According to HSE06 on r2SCAN geometries, a Zn atom (bonded to 4 O; 3.50 Å from the defect) at an O vacancy holding one H (charge -1; as H on metal; the missing O was bonded to 2 In and 2 Zn; nearest metals In at 1.6 Å, In at 1.9 Å, In at 2.5 Å, Zn at 2.5 Å and Zn at 2.8 Å) in amorphous In-Ga-Zn oxide (In:Ga:Zn = 5:1:6) (remark: such values missed their lab check; a learned potential made the glass; it may ionize in a larger cell; metals trap two of the electrons, and in HSE06 such forms are almost never as stable as charge +1; includes a lasting rearrangement of the glass; the sign means little, as η is near 1) has a ⁶⁷Zn quadrupolar coupling constant C_Q of 10.8 MHz.